Computed values

With r2SCAN+rVV10, we obtain for C5FeSe5 in C2/c a density of 3.139 g/cm³, a mean distance to the nearest neighbour of 1.692 Å, a lattice constant a of 13.56 Å, a lattice constant b of 7.682 Å, a lattice constant c of 11.36 Å and a β of the conventional cell of 114.0 °.